DFT results

clean (100)-oriented TiN surface, reaction 2 C8H17S* → C16H34S* + S* at a full inhibitor layer of 1-octanethiol (bound by OctSH → C8H17S* + ½ H2; 5.6 per nm²), 1.78 nm² cell by r2SCAN+rVV10 => Bader charge of the reacting Ti atom at the transition state 1.87 e, Bader charge of the reacting C atom at the transition state 0.01 e, Bader charge of the reacting S atom at the transition state -0.78 e